Computed values

Y on Hf's site in HfO2 (space group P42/nmc) was studied in DD-RSH-CAM (remark: this method missed its lab check), where its highest stable charge equals 1 e and its lowest stable charge equals -1 e.
Within DD-RSH-CAM, interstitial Ru in rock-salt PbSe (space group Fm-3m) (remark: a lower state may be missing; a further charge may be stable; this method missed its lab check) is found to have a highest stable charge of 1 e and a lowest stable charge of 0.00 e.
Within DD-RSH-CAM, a boron-for-arsenic substitution in luzonite Ga₃AlAs₄ (space group #215) (ordered alloy) (remark: a further charge may be stable) is found to have a highest stable charge of 0.00 e and a lowest stable charge of -2 e.
Within r²SCAN with HSE06 band edges, interstitial Ar in B4C (space group Cm) (remark: the carriers may be the host's own; a lower state may be missing; the guest may have taken a host atom's site) is found to have a highest stable charge of 2 e and a lowest stable charge of -2 e.
A gold-for-silicon substitution in hafnon (hafnium orthosilicate) was studied in r²SCAN with HSE06 band edges, where its highest stable charge equals 1 e and its lowest stable charge equals -3 e.
Within DD-RSH-CAM, Er on Cd's site in zinc-blende CdTe (space group F-43m) (remark: this method missed its lab check) is found to have a highest stable charge of 1 e and a lowest stable charge of 0.00 e.
A cadmium-for-molybdenum substitution in 2H-molybdenum ditelluride (space group #194) was studied in r²SCAN+rVV10 with HSE06 band edges (remark: a charge may not be stable; a further charge may be stable), where its highest stable charge equals 2 e and its lowest stable charge equals -2 e.